Computed values

Task: estimate the r²SCAN+rVV10 result for an isolated slab with 6 metal-atom layers built from bulk P21/c ZrO2 in the (100) orientation (1 HCl(ads) per side per cell, cell area 28 Å²) (remark: not checked against measurements).
Answer: average M–OH bond length for surface OH coordinated to 2 cations 2.10 Å and mean Bader charge qB of surface OH species shared by 2 metal centres -0.66 e